SrTm2S4 (Pnma): calculated and measured properties

Density
- measured: 5.58 g/cm³ (CaFe2O4 type, X-ray density)
- calculated, DFT-r2SCAN: 5.53 g/cm³